First-principles data

calcite-type ScBO3 (R-3c), +2% biaxial strain in the (11-20) plane, other dimensions held by DFT (PBE) (remark: doubtful) -> average electron effective mass 1.65 m_e